Calculated properties

GW (G₀W₀@r²SCAN) predicts that monoclinic Sn(SeO3)2 (tin(IV) selenite) (P21/c) has a computed min. direct gap of 6.22 eV, a QP weight at the VBM of 0.78, a renormalisation factor Z at the conduction-band minimum of 0.82, a computed band gap including spin-orbit coupling of 5.97 eV and a computed direct band gap with SOC of 6.22 eV.